Simulation summary

Crystal; Case; Functional; Remark; Result
AlMe2Cl adsorbed on Si(100)-(2×1), with one Br on each dimer atom; coverage 0.85 per nm², intact; r2SCAN+rVV10; "not checked against measurements; at best metastable, as a reacted form is lower in r2SCAN+rVV10"; Ead with ½ E([AlMe2Cl]2) as the gas-phase reference 0.26 eV
AlMe3 adsorbed on a free monolayer of MoS2, with one top S in 16 missing; adsorbed without dissociation, 0.72/nm²; r2SCAN+rVV10; not checked against measurements; adsorption energy relative to ½ Al2Me6 -0.09 eV
one He atom on free-standing monolayer 1H-MoS2 with one Mo vacancy; -; rev-vdW-DF2 on r2SCAN+rVV10 geometries; r2SCAN+rVV10 missed its lab check on the few such cases measured; "physical adsorption energy (negative = energetically favorable) -0.016 eV; energy in the potential well inside the pore with respect to the isolated gas species 0.73 eV"
hydrogen-covered GaP(001)-(2×2) surface; reaction GaCl(g) → GaCl* (adsorption of a growth species), one H on each dimer, 1.18 nm² cell; RPBE//r2SCAN+rVV10; not checked against measurements; adsorption energy (negative if bound) -0.06 eV
AlMe3 adsorbed on bare TiN(111), ending in Ti; coverage 1.08 per nm², intact; vdW-DF2; "the same calculation in r2SCAN+rVV10 missed its lab check; the program warned about an electronic state; may include a change of the slab's magnetic state; at best metastable, as a reacted form is lower in r2SCAN+rVV10"; adsorption energy relative to ½ Al2Me6 -1.21 eV
AlMe3 adsorbed on GaN(0001), with H on three in four of the top Ga atoms; adsorbed without dissociation, 0.95/nm²; RPBE-D3//r2SCAN+rVV10; "not checked against measurements; the slab has an unscreened polarization field; a bond of the surface opens"; adsorption energy relative to ½ Al2Me6 -0.80 eV
one HCl molecule on free-standing monolayer h-BN with a ten-atom hole (two fused rings) whose 8 rim atoms each carry one H; the relaxed defect's two sides differ, and one is called the upper; rev-vdW-DF2 on r2SCAN+rVV10 geometries; r2SCAN+rVV10 missed its lab check on the few such cases measured; "adsorption energy (in its physisorption well on the upper side, negative if bound) -0.241 eV; adsorption energy (in its physisorption well on the way out below, negative if bound) -0.243 eV"
AlMe2Cl adsorbed on AlN(0001), with OH on three in four of the top Al atoms and H2O on the rest; coverage 1.00 per nm², intact; ωB97M-V//r2SCAN+rVV10; "not checked against measurements; the slab has an unscreened polarization field; the surface is metastable, as it has a lower form"; Ead with ½ E([AlMe2Cl]2) as the gas-phase reference -0.97 eV